When a neutral B vacancy in WB2 (R-3m) (36-atom cell) is calculated with HSE06, the average DOS within approximately ±0.4 eV of the Fermi level is 0.177 states/eV per atom.

When SnGe2STe2 (Pm) is calculated with MS1, the calculated largest gap near EF is 0.732 eV and the calculated E_gap (HOMO-LUMO) is 0.732 eV.

We ran HSE06 on a (11-20)-oriented Y2TeS surface (P63/mmc) (6.0 Å thick layer) and found that its average DOS within approximately ±0.2 eV of the Fermi level is 0.357 states/eV per atom.

We ran PET-OMAD-S (machine-learned potential) on a neutral Ge antisite on the Si site (site 1 of 3) in GeSi3C (R-3m) (40-site supercell, all Δμ = 0 relative to the elemental phases) and found that its formation enthalpy is 0.15 eV.

We ran r2SCAN on a neutral vacancy on the Ti sublattice (site 2 of 3) in Ti5Ga2N3 (R-3m) (40-site supercell, all Δμ = 0 relative to the elemental phases) and found that its formation enthalpy is 3.33 eV.

We ran HISS on GaAlNAs (Pmn21) (remark: doubtful) and found that its calculated band-gap energy is 0.26 eV.

We ran MACE-MPA-0 (machine-learned potential) on Ba5Bi2O2 (C2/m) and found that its incompressibility is 26 GPa.

We ran r2SCAN on a (100)-oriented Ca2Au2Cu surface (Immm) (6.3 Å thick layer) and found that its E_vac − EF is 3.29 eV.

When a (10-10)-oriented ZrIrP surface (P-62m) (11.0 Å thick layer) is calculated with HSE06, the E_vac − EF is 3.18 eV.

When Ca substituting for Zr (8-fold site) in Mn5Si3-type Zr5Si3 (P63/mcm) (10% Ca) is calculated with PBEsol, the average DOS within approximately ±0.4 eV of the Fermi level is 0.595 states/eV per atom.

We ran vdW-DF-cx on a substitutional B impurity at the C site in KC2N2I (C2/m) (1-in-8 replacement) and found that its total spin moment ms of the cell is 1 μB and its largest on-site spin moment is 0.372 μB.

We ran HSE06 on AgCu2Al (P4mm) and found that its average DOS within approximately ±0.4 eV of the Fermi level is 0.210 states/eV per atom.

We ran MS0 on hexagonal TiB2 (remark: doubtful: it includes the strain energy of another functional's geometry) and found that its formation energy from the elements is -1.04 eV atom⁻¹. Experiment gives TiB2 (P6/mmm) a formation enthalpy of -304.2 kJ/mol (298 K, nitrogen equilibrium measurements).

When a neutral Y vacancy (site 2 of 2) in Y3Sc4N7 (Immm) (28-atom cell) is calculated with rSCAN (remark: doubtful: the moment doesn't fit the electron count, so bands are partly filled on this k-mesh), the total spin moment ms of the cell is 2.366 μB and the largest on-site spin moment is 0.363 μB.

We ran HSE12s on a (11-20)-oriented PtCu2 surface (P-3m1) (8.0 Å thick layer) and found that its calculated band-gap energy is 0.00 eV.

We ran HSE06 on a (110)-oriented CoPtCu2 surface (P4mm) (3.8 Å thick layer) (remark: doubtful) and found that its spin polarization near the Fermi level is -5.62 %.

When Ba2RuO2Se2 (C2/m) is calculated with MACE-MPA-0 (machine-learned potential), the formation energy from the elements is -1.60 eV atom⁻¹.

We ran optPBE-vdW on Mg2Hg4S2Te3Se (P1) (remark: doubtful: the gap is so narrow that the bands may be crossed or inverted) and found that its calculated band-gap energy is 0.07 eV.

We ran PBEsol on a (001)-oriented KAl2NbO6 surface (C2/c) (5.7 Å thick layer) and found that its ionization potential is 5.98 eV.

We ran r2SCAN on a (110)-oriented SrGeN2 surface (I-42d) (4.0 Å thick layer) and found that its CBM depth below vacuum is 2.07 eV.

We ran HSEsol on an ultrathin sheet of Mg2CoBr6 (P-31m) (2L) and found that its CBM depth below vacuum is 4.21 eV.

When an ultrathin sheet of RhSeI (P21/m) (2L) is calculated with r2SCAN+D3(BJ), the ionization potential is 5.33 eV.

When a substitutional Sb impurity at the Bi site in Sc4GeCBi (P21/m) (1-in-4 replacement) is calculated with r2SCAN, the energy of substitution is -0.65 eV.

When Ta2Nb2SeS11 (Pm) is calculated with r2SCAN+D3(BJ), the median photon energy of the optical transitions is 2.952 eV and the enthalpy of mixing ΔH_mix from the Pm end members Ta4SeS11 and Nb4SeS11 is -0.998 meV per atom.